Within DFT (r2SCAN), the (11-20) facet of MgCdTe2 [P3m1] (9.2 Å slab) is found to have an ionization potential of 5.93 eV.
Within DFT (LDA), a sheet of WTe2 [R3m] (1 layer thick) is found to have an electron affinity of 3.81 eV.
Within DFT (PBE), β-Sn-type InSb (-0.8% biaxial strain in the (001) plane) is found to have a density of states within about 0.4 eV of the Fermi level of 0.404 states/eV per atom.
A sheet of Sn3TeSSe4 was studied in DFT (r2SCAN) (remark: doubtful), where its electron affinity equals 5.15 eV.
The (11-20) facet of Au2AgSn [P-6m2] (4.2 Å slab) was studied in DFT (LDA), where its density of states within about 0.2 eV of the Fermi level equals 0.471 states/eV per atom.
HfPtSSe3 [Cm] was studied in DFT (PBEsol) (remark: doubtful: the gap is so narrow that the bands may be inverted), where its hole mass (harmonic mean over directions) equals 0.530 m_e.
Within DFT (LDA), V_{Nb}[0] in NbWSSe3 [P3m1] (24-site supercell, all Δμ = 0 relative to the elemental phases) (remark: doubtful: it includes the strain energy of another functional's geometry) is found to have a defect formation energy of 5.05 eV.
The (010) facet of Mg5ZnO6 [Cmmm] (19.0 Å slab) was studied in PBE+D3(BJ), where its electron affinity equals 1.70 eV.
Within DFT (r2SCAN), Hf3ZrNbC3N2 [Imm2] is found to have a calculated band gap of 0.00 eV.
A vanadium substitutional in bcc Ta (1-in-32 replacement) was studied in DFT (PBE), where its lattice constant a equals 3.309 Å, its mean distance from the doped site to its 8 nearest neighbours equals 2.817 Å and its change in volume per atom equals -0.748 %.
Within DFT (r2SCAN), Ni substituting for Ir in SrIr2 [Fd-3m] (1 in 16) is found to have a density of states within about 0.4 eV of the Fermi level of 0.854 states/eV per atom.
Within PBE+D3(BJ), Al6Ga2Te3Se5 [Pm] (remark: doubtful) is found to have a mean electron mass of 0.44 electron masses.
Within DFT (r2SCAN), the (100) facet of HfZrTi2N2 [Cmmm] (3.5 Å slab) is found to have a work function of 3.78 eV.
Al2SeS [R3m] was studied in PBE0@PBE, where its calculated smallest direct gap equals 3.939 eV.
Within DFT (PBEsol), BaPtSi3 [I4mm] is found to have a density of states within about 0.4 eV of the Fermi level of 0.319 states/eV per atom.
Within PW91, the (010) facet of TaMo5 [Cmmm] (13.5 Å slab) (remark: doubtful: it includes the strain energy of another functional's geometry) is found to have a surface energy of 2.88 J/m².
Within HSE06@PBE, GaAl2B3N6 [Cm] is found to have a calculated widest gap near the Fermi level of 2.865 eV and a calculated gap between filled and empty levels of 2.865 eV.
H_{i}[0] in hexagonal HfB2 (Hf-rich limit, 24-atom supercell) was studied in DFT (LDA) (remark: doubtful: it includes the strain energy of another functional's geometry), where its defect formation energy equals 1.36 eV.
Se substituting for P in zinc-blende GaP [F-43m] (1 in 16) was studied in SevenNet-l3i5+D3(BJ) (machine-learned potential), where its substitution energy equals -0.30 eV.
Within DFT (PBE), YLuAl2O6 [R32] is found to have a mean electron mass of 1.49 electron masses.
EuCl2 [Fm-3m] was studied in SevenNet-l3i5 (machine-learned potential), where its volume equals 28.2 Å³ per atom.
Within PBE+D3(BJ), ReWS4 [Pm] is found to have an energy of formation of -0.69 eV per atom.
Within DFT (PBE), As_{i}[0] in Al4AsP3 [P-43m] (periodic cell with 32 atoms) (remark: doubtful) is found to have a net spin moment of the cell of 0.914 μB.
Bi substituting for Se (site 1 of 3) in HfZrSSe3 [P3m1] (1 in 12) was studied in DFT (LDA) (remark: doubtful), where its net spin moment of the cell equals 0.001 μB and its largest spin moment on one atom equals 0.001 μB.